Simulation summary

Within PBE0, tetragonal PbCaZrTiO6 (I-4) (remark: doubtful: it includes the strain energy of another functional's geometry) is found to have an enthalpy of mixing ΔH_mix from the I-42m end members PbCaTi2O6 and PbCaZr2O6 of 4.372 meV atom⁻¹.